Computed values

gas-phase dissociative ionization e⁻ + MnCp(NH2) → Mn(NH2) + Cp⁺ + 2 e⁻; B2GP-PLYP-D3(BJ)//ωB97X-D3(BJ) (remark: not checked against measurements; a ground state's spin is unsure); 0 K thermochemical threshold energy 11.62 eV
gas-phase dissociative electron attachment e⁻ + Sn(iPr)(NMe2)2 → Sn(NMe2)2 + iPr⁻; PBE0-D3(BJ)//ωB97X-D3(BJ) (remark: not checked against measurements); 0 K thermochemical threshold energy 1.05 eV
gas-phase dissociative electron attachment e⁻ + GaMe(OH)2 → Ga(OH)2⁻ + CH3; PBE0-D3(BJ)//ωB97X-D3(BJ) (remark: not checked against measurements); 0 K thermochemical threshold energy 1.19 eV
dissociative (e,2e) reaction of gas-phase NbO(NH2)3 leading to neutral Nb(NH2)3 and the O⁺ ion; ωB97M-V//ωB97X-D3(BJ) (remark: not checked against measurements; a structure keeps a stray imaginary mode); 0 K thermochemical threshold energy 21.61 eV
gas-phase ion-pair formation e⁻ + MoCl(OEt) → MoCl⁻ + OEt⁺ (rearranged) + e⁻; B2GP-PLYP-D3(BJ)//ωB97X-D3(BJ) (remark: not checked against measurements; a ground state's spin is unsure); 0 K thermochemical threshold energy 8.90 eV
gas-phase dissociative ionization e⁻ + Zr(OEt) → Zr⁺ + OEt + 2 e⁻; r2SCAN-D4//ωB97X-D3(BJ) (remark: not checked against measurements; an atom's spin-orbit lowering may be too small; a structure keeps a stray imaginary mode); 0 K thermochemical threshold energy 11.04 eV
the gas-phase dissociative ionization e⁻ + RuH2F → RuH2 + F⁺ + 2 e⁻; ωB97M-V//ωB97X-D3(BJ) (remark: not checked against measurements; a species has a lower, rearranged form); 0 K thermochemical threshold energy 21.63 eV
gas-phase ion-pair dissociation e⁻ + TiOBr → TiO⁺ + Br⁻ + e⁻; r2SCAN-D4//ωB97X-D3(BJ) (remark: not checked against measurements); 0 K thermochemical threshold energy 7.65 eV
dissociative electron attachment to gas-phase TeS producing Te⁻ and S; PBE0-D3(BJ)//ωB97X-D3(BJ) (remark: not checked against measurements); 0 K thermochemical threshold energy 1.49 eV
the gas-phase dissociative ionization e⁻ + Ru(EtCp)Me(CO) → RuMe(CO)⁺ + EtCp + 2 e⁻; ωB97M-V//ωB97X-D3(BJ) (remark: not checked against measurements); 0 K thermochemical threshold energy 11.23 eV
the gas-phase dissociative electron attachment e⁻ + Mo(PMe3) → Mo⁻ + PMe3; ωB97M-V//ωB97X-D3(BJ) (remark: not checked against measurements; a ground state's spin is unsure); 0 K thermochemical threshold energy -0.23 eV
the gas-phase dissociative ionization e⁻ + SiMe2(OEt)2 → SiMe(OEt)2 + CH3⁺ + 2 e⁻; ωB97M-V//ωB97X-D3(BJ) (remark: not checked against measurements); 0 K thermochemical threshold energy 13.89 eV
gas-phase ion-pair formation e⁻ + ZrCl3(NHtBu) → ZrCl3⁻ + NHtBu⁺ (rearranged) + e⁻; ωB97M-V//ωB97X-D3(BJ) (remark: not checked against measurements; a ground state's spin is unsure); 0 K thermochemical threshold energy 7.64 eV
gas-phase dissociative electron attachment e⁻ + NbO(OMe) → NbO + OCH3⁻; B2GP-PLYP-D3(BJ)//ωB97X-D3(BJ) (remark: not checked against measurements); 0 K thermochemical threshold energy 2.76 eV
reaction GeHF2Cl(g) + e⁻ → GeF2Cl(g) + H⁻(g); r2SCAN-D4//ωB97X-D3(BJ) (remark: not checked against measurements); 0 K thermochemical threshold energy 2.67 eV
the gas-phase dissociative ionization e⁻ + NbO(NH2)2 → Nb(NH2)2⁺ + O + 2 e⁻; PBE0-D3(BJ)//ωB97X-D3(BJ) (remark: not checked against measurements); 0 K thermochemical threshold energy 13.92 eV